Compound  Symmetry  System  Functional  Remark  Result  expt.
U2RhIn8 intermetallic  P4/mmm  (113) facet, outermost layer 2 In, subsurface UIn  r2SCAN  -  surface relaxation Δz of the outer In atoms (relative to the slab center, outward positive) 0.12 Å  -
HgZnSe2  Pna21  Se on Hg's site  r2SCAN+rVV10 with HSE06 band edges  -  (2+/+) charge transition level above the VBM 0.08 eV; (2+/+) charge transition level below the CBM 0.99 eV; (+/0) charge transition level above the VBM 0.22 eV; (+/0) charge transition level below the CBM 0.85 eV  -
α-Ga2O3  R-3c  Sn on Ga's site  HSE06  further charges may be stable  (+/0) charge transition level above the VBM 4.60 eV; (+/0) charge transition level below the CBM 0.02 eV  Ga2O3 (β, C2/m): defect level below the conduction band 10 meV, or 0.01 eV (for Sn, donor, activation energy)
copper indium gallium selenide Cu2InGaSe4  I-4  (101) facet, outermost layer Cu, subsurface Se and Cu, from the bulk band edges  HSE06  -  EA 4.55 eV  -
wurtzite-derived ZnSiN2  -  -  r2SCAN  -  Si–N nearest-neighbor distance 1.74 Å; Zn–N nearest-neighbor distance 2.03 Å  -
Ca2Ge3O8  C2/m  Ca monovacancy  r2SCAN with HSE06 band edges  -  full width at half maximum of the emission band at 300 K for electron capture at charge -1 0.73 eV  -
4H-SiC  -  P substitutional on C next to a B substitutional on Si  HSE06  B_Si–P_C(0) can rearrange into a lower defect; shallow levels aren't counted  sole stable charge state q 0 e  -
2H-BaMnO3  P63/mmc  (11-20) facet, outermost layer O, subsurface BaMnO, from the bulk band edges  r2SCAN+U  -  ionisation energy 6.24 eV  -
USb2O6  C2/m  (001) facet, outermost layer O, subsurface Sb  r2SCAN+rVV10  -  surface relaxation Δz of the outer O atoms (relative to the slab center, outward positive) -0.07 Å  -
KSnPS4  P21/c  S monovacancy, site 4e at 0.13 0.08 0.93  DD-RSH-CAM  further charges may be stable  (2+/0) charge transition level above the VBM 0.94 eV; (2+/0) charge transition level below the CBM 2.17 eV  -
cobalt aluminum germanide Co4Al3Ge  Pmmm  (011) facet, outermost layer half a plane of CoAl, subsurface CoAl and CoGe  r2SCAN  -  workfunction 4.24 eV  -
NaSbAt4  C2/m  -  r2SCAN+rVV10  -  electron affinity (EA) of a single layer 4.41 eV; monolayer thickness excluding van der Waals radii 3.74 Å; layer strain upon isolation from the bulk 0.0 %; bulk layer spacing d 7.06 Å; shortest interatomic distance between layers 4.21 Å  -
BeB12C2  R-3m  (10-14) facet, outermost layer 3 B, subsurface 3 B and C  r2SCAN  -  workfunction 5.35 eV  -
Al2Si2O7  C2/c  interstitial H  DD-RSH-CAM  -  (+/−) charge transition level above the VBM 6.94 eV; (+/−) charge transition level below the CBM 2.75 eV  -
Ruddlesden–Popper BaLa2In2O7  -  (101) facet, outermost layer LaO2, subsurface InO, from the bulk band edges  r2SCAN  -  ionisation energy 3.83 eV  -
uranium molybdenum silicide U2Mo3Si4  P21/c  (100) facet, outermost layer Si, subsurface U  r2SCAN  -  magnetic moment within the atomic spheres of the uppermost U atoms 2.30 μB; magnetic moment within the atomic spheres of the uppermost Mo atoms 0.08 μB  -
aluminum nitride AlN  -  S substitutional on N next to an O substitutional on N  PBE0  at or just beyond a band edge in HSE06  (0/−) charge transition level above the VBM 6.14 eV; (0/−) charge transition level below the CBM 0.18 eV  -
HfTiO4  P-1  Hf vacancy  r2SCAN with HSE06 band edges  -  number of unpaired electrons (q = +3) 1; number of unpaired electrons (q = +2) 0.00; number of unpaired electrons (q = +1) 1; number of unpaired electrons (q = 0) 2; number of unpaired electrons (q = -4) 0.00  -
Y4IrTe2Se  P2/m  (10-1) surface, ending in Y2IrTe over Y and, on the other side, ending in Y over TeSe  r2SCAN+rVV10  -  average surface energy of the two slab faces 0.80 J/m2; azimuthally averaged mean surface stress (tensile > 0) 1.3 N/m  -
BaZr0.2Si0.8(PO4)2  C2/m  substitutionally disordered alloy  r2SCAN  -  V/N 13.0 Å³ per atom  -
rutile GeO2  P42/mnm  Ge monovacancy next to a Sb substitutional on Ge  r2SCAN  v_Ge can rearrange into a lower defect  Eb (energy cost of separating the pair) for Sb_Ge^+ + V_Ge^3- → (Sb_Ge-V_Ge)^2- 1.61 eV  -
gallium niobium oxide GaNbO4  C2/m  Fe substitutional on Nb  HSE06  -  (−/2−) charge transition level above the VBM 1.95 eV; (−/2−) charge transition level below the CBM 3.18 eV  -
BaAu2 intermetallic  P6/mmm  aluminum dissolved at low concentration  r2SCAN  it replaces Au  solution energy referenced to the solute chemical potential at saturation 0.36 eV; volume change -2.0 Å³ per solute atom  -
magnesite (MgCO3)  R-3c  interstitial O  HSE06  -  (+/0) charge transition level above the VBM 0.77 eV; (+/0) charge transition level below the CBM 6.39 eV; (0/2−) charge transition level above the VBM 3.69 eV; (0/2−) charge transition level below the CBM 3.47 eV  -
molybdenite (MoS2)  P63/mmc  Se substitutional on S, in the growth that favours it most  r2SCAN+rVV10 with HSE06 band edges  -  formation energy with the Fermi level at midgap 0.01 eV  -
lanthanum nickel silicide LaNi2Si  R-3m  (0001) facet, outermost layer Ni, subsurface Si and, on the other side, outermost layer La, subsurface Ni  r2SCAN  -  average surface energy of the two slab faces 1.43 J/m2; azimuthally averaged mean surface stress (tensile > 0) -0.1 N/m  -
dehydroxylated pyrophyllite (Al2Si4O11)  P-1  F substitutional on O, site 1a at 0 0 0  r2SCAN+rVV10 with HSE06 band edges  further charges may be stable  zero-phonon line energy E_ZPL for capture of a hole by the defect with charge -1 4.76 eV; Franck-Condon shift dFC for capture of a hole by a center of charge -1 1.81 eV; avg. phonon energy (h⁺ capture at q = -1) 64 meV; lower bound on the Huang–Rhys factor S for hole capture in charge state -1 28.1; classical barrier for nonradiative hole capture in charge state -1 1.20 eV; PL peak position for radiative hole capture by the -1 charge state 2.95 eV  -
magnesium mercury sulfide MgHgS2  P3m1  S monovacancy, site 1a at 0 0 0.63, in the growth that favours it most  r2SCAN with HSE06 band edges  -  defect formation energy ΔHD,q (q = +2, EF = EV) -0.84 eV; defect formation energy ΔHD,q (q = +1, EF = EV) 0.61 eV; defect formation energy ΔHD,q (q = 0, EF = EV) 0.85 eV; defect formation energy ΔHD,q (q = -1, EF = EV) 3.11 eV; defect formation energy ΔHD,q (q = -2, EF = EV) 4.92 eV  -
CdIn4As4Se  R3m  In monovacancy, site 3a at 0 0 0.6, in the growth that favours it most  r2SCAN+rVV10 with HSE06 band edges  further charges may be stable  formation energy with the Fermi level at midgap 2.51 eV  -
gallium selenide Ga2Se5  C2/m  (20-1) facet, outermost layer Se, subsurface Se and Ga  r2SCAN+rVV10  -  cleavage energy 19.1 meV Å⁻²; mean in-plane tensile surface stress 0.0 N/m  -
Sr4Nb2O9  P63/m  La on Sr's site, site 2b at 0 0 0  r2SCAN with HSE06 band edges  -  zero-phonon line energy E_ZPL for capture of a hole by the defect with charge 0 4.32 eV; Franck-Condon shift dFC for capture of a hole by a center of charge 0 1.04 eV; avg. phonon energy (h⁺ capture at q = 0) 68 meV; lower bound on the Huang–Rhys factor S for hole capture in charge state 0 15.4; classical barrier for nonradiative hole capture in charge state 0 2.57 eV; PL peak position for radiative hole capture by the 0 charge state 3.27 eV  -
VPd6In intermetallic  P4/mmm  (101) facet, outermost layer half a plane of PdIn, subsurface Pd  r2SCAN  -  mean in-plane tensile surface stress 1.8 N/m  -